Simulation summary

According to r2SCAN, germanium in Fd-3m, no. 227 ((110)[1-10] shear loading, all other σ_ij = 0) has a separation of the neighboring germanium atoms pulled apart most when sheared to 17.5% strain of 2.477 Å, a separation of the neighboring germanium atoms pulled apart most when sheared to 21% strain of 2.482 Å, a separation of the neighboring germanium atoms pulled apart most when sheared to 24.5% strain of 2.489 Å, a separation of the neighboring germanium atoms pulled apart most when sheared to 28% strain of 2.496 Å, a separation of the neighboring germanium atoms pulled apart most when sheared to 31.5% strain of 2.503 Å and a separation of the neighboring germanium atoms pulled apart most when sheared to 35% strain of 2.510 Å.